DFT results

When brüggenite (Ca(IO₃)₂·H₂O) is calculated with r²SCAN, the H 1s electron count per atom (filled states) is 0.4, the occupied H 1s band centre relative to the VBM is -6.61 eV, the I 5p electron count per atom (filled states) is 2.2, the occupied I 5p band centre relative to the VBM is -4.84 eV, the O 2p electron count per atom (filled states) is 5.0 and the occupied O 2p band centre relative to the VBM is -2.25 eV.
When SrK₄P₂S₈ (Ibam, No. 72) is calculated with r²SCAN+rVV10, the K 3p electron count per atom (filled states) is 6.0, the occupied K 3p band centre relative to the VBM is -13.02 eV, the P 3p electron count per atom (filled states) is 2.8, the S 3p electron count per atom (filled states) is 4.9 and the occupied S 3p band centre relative to the VBM is -1.85 eV.
We ran r²SCAN+U+rVV10 on Mn₃RbCs₂Cl₉ (R3̄m, No. 166) and found that its Cl 3p electron count per atom (filled states) is 5.7 and its occupied Cl 3p band centre relative to the VBM is -2.18 eV.
We ran r²SCAN on Cr₂ScRbO₈ (C2/m, No. 12) and found that its O 2p electron count per atom (filled states) is 4.7 and its occupied O 2p band centre relative to the VBM is -1.99 eV.
When Ga₃Pd₄Ca₂ (Cmce, No. 64) is calculated with r²SCAN, the Pd 4d electron count per atom (filled states) is 9.4, the Pd 4d-band center vs. EF (occupied states) is -3.39 eV, the Ga 4s electron count per atom (filled states) is 1.3, the Ga 4s-band center vs. EF (occupied states) is -6.74 eV, the Ga 4p electron count per atom (filled states) is 2.4 and the Ga 4p-band center vs. EF (occupied states) is -3.01 eV.
We ran r²SCAN+rVV10 on BiCd₂KCsSb (P3m1, No. 156) and found that its Sb 5p electron count per atom (filled states) is 4.6 and its Sb 5p-band center vs. EF (occupied states) is -1.76 eV.
We ran r²SCAN on PdMg₂La (Cmcm, No. 63) and found that its La 5d electron count per atom (filled states) is 2.6, its La 5d-band center vs. EF (occupied states) is -1.77 eV, its La 4f electron count per atom (filled states) is 0.2, its La 4f-band center vs. EF (occupied states) is -1.50 eV, its Pd 4d electron count per atom (filled states) is 9.5 and its Pd 4d-band center vs. EF (occupied states) is -3.35 eV.
We ran r²SCAN on Ga₇RhBa₂ (P4̄m2, No. 115) and found that its Ga 4p electron count per atom (filled states) is 2.3 and its Ga 4p-band center vs. EF (occupied states) is -3.17 eV.
We ran r²SCAN on Y2Ni3RhSi4 (P-4m2) and found that its Y 4d electron count per atom (filled states) is 2.3, its Y 4d-band center vs. EF (occupied states) is -2.98 eV, its Ni 3d electron count per atom (filled states) is 8.9, its Ni 3d-band center vs. EF (occupied states) is -2.57 eV, its Rh 4d electron count per atom (filled states) is 8.4 and its Rh 4d-band center vs. EF (occupied states) is -3.45 eV.
When CoZrHfSi₂ (C2/m, No. 12) is calculated with r²SCAN, the Si 3p electron count per atom (filled states) is 3.0 and the Si 3p-band center vs. EF (occupied states) is -3.70 eV.
We ran r²SCAN on InAuNi₄ (F4̄3m, No. 216) and found that its In 5p electron count per atom (filled states) is 2.5 and its In 5p-band center vs. EF (occupied states) is -4.40 eV.
When NpAc₂K₃S₆ (C2/m, No. 12) is calculated with r²SCAN+rVV10, the Np 5f electron count per atom (filled states) is 4.2, the occupied Np 5f band centre relative to the VBM is -0.24 eV, the S 3p electron count per atom (filled states) is 4.8 and the occupied S 3p band centre relative to the VBM is -2.57 eV.